Q: What does DFT-PBEsol give for Ce$_2$MnRuSi$_2$ (cerium manganese ruthenium silicide) in P-4m2?
A: The volume is 19 Å³/atom.